With PBEsol, we obtain for WCr2B3 (C2/m, monoclinic) a N(E) within ~0.4 eV of E_F of 0.622 states/eV per atom and a ΔE relative to the Amm2 configuration of 9.085 meV per atom. Calculations on ordered PdSe1.5S0.5 (P21, monoclinic) (+2% biaxial strain in the (001) plane) with TPSS yield a N(E) within ~0.4 eV of E_F of 0.338 states/eV per atom.